B2GP-PLYP-D3(BJ)//ωB97X-D3(BJ) run on gas-phase dissociative ionization e⁻ + Mo(CO)3(PMe3) → Mo(CO)3 + PMe3⁺ + 2 e⁻ (remark: not checked against measurements) finished: 0 K thermochemical limit for the reaction = 9.68 eV
rev-vdW-DF2 run on overall reaction Ru(CH₂CHCHCH₂)(CO)₃(g) + 4 HCOOH(g) → Ru(s) + 11 CO(g) + 7 H₂(g) (remark: this method missed its lab check, putting depositions too far uphill) finished: ΔE_elec of reaction = 12.14 eV, reaction Gibbs energy at 200 °C with all gaseous species at partial pressures of 1 bar = 1.63 eV, reaction Gibbs energy at 300 °C with all gaseous species at partial pressures of 1 bar = -0.16 eV, reaction Gibbs energy at 400 °C with all gaseous species at partial pressures of 1 bar = -1.95 eV
HSE06 + a hydrogenic model with r²SCAN's band mass run on ordered In₀.₇₅Al₀.₂₅As (space group P-43m, No. 215), Mg-on-Al substitution (Mg_Al), alloy with ordered site occupancies (remark: spin-orbit coupling matters here, and is left out; not checked against measurements) finished: transition level ε(0/-1) measured from the VBM = 0.04 eV, transition level ε(0/-1) measured down from the CBM = 0.99 eV
r²SCAN+rVV10 run on amorphous Si₃N₄, surface groups: 4.3 NH₂/nm² + 4.3 NH/nm², reaction HCOOH → O2CH* + H* (by O-H scission, opening one of the surface's Si-N bonds), cell footprint 1.16 nm² (remark: this method missed its lab check on barriers; its edge-sharing tetrahedra may be unusually reactive; one patch of a glass that a learned potential made; the saddle may be that of another motion; the slab has a lower form) finished: barrier height measured from the adsorbed state = 0.41 eV, apparent barrier (transition state vs. separated reactants) = -0.61 eV, highest energy barrier from a minimum lying on the path itself = 0.49 eV